Computed values

PBEsol ΔSCF on r²SCAN+rVV10 geometries predicts that a surface Cu atom (bonded to 9 Cu, and to N of the adsorbate; 0.1 Å above the adsorbate-free surface's top heavy atom; one of 2 alike) beside intact adsorbed tBuNHNH2 on bare Cu(111) (coverage 1.14 per nm²) (remark: its lab check passed, but had no case like this) has a Cu 2p3/2 core-level binding energy relative to EF (calibrated against one experimental peak) of 932.52 eV and a ΔEB(Cu 2p3/2) relative to the substrate line of -0.29 eV.